N2H4(ad) on an Ir(111) slab preloaded with 3.1 acac ligands per nm², 1.61 nm² cell, acac: acetylacetonate | rev-vdW-DF2 (remark: this method missed its lab check on clean surfaces; the layer rearranges into a higher form than its reference, and a lower one may exist; the layer has a lower arrangement that the search missed; the search may have missed a lower arrangement of the layer) | adsorption energy, with more negative values meaning stronger binding -1.60 eV
surface reaction CH3CHCH* → CH3CCH* + H* on the Ni-terminated δ-Ni2Si(100) surface (axes b < a < c) | harmonic transition-state theory on rev-vdW-DF2 (remark: this method missed its lab check on barriers) | log10 k_fwd (s⁻¹) at 200 °C 3.2 | log10 k_fwd (s⁻¹) at 300 °C 4.9 | log10 k_fwd (s⁻¹) at 400 °C 6.1 | base-10 logarithm of the per-site reverse rate constant in s⁻¹ at 300 °C and unit coverages 6.9